formula  space group  case  functional  distance from the Ge atom to its nearest neighbour, Sb (charge +1) [Å]  displacement of the Ge atom from the lattice site (charge +1) [Å]  distance from the Ge atom to its nearest neighbour, Sb (charge 0) [Å]  displacement of the Ge atom from the lattice site (charge 0) [Å]
ordered Ga0.5Al0.5Sb  P-4m2  Ge incorporated on the Ga sublattice, ordered phase of the alloy  DD-RSH-CAM  2.66  0.01  2.71  0.04